Calculated properties

When Ba on Zn's site in wurtzite ZnO (space group P63mc) (neutral) is calculated with r2SCAN, the Ba off-centering distance d_off is 0.07 Å.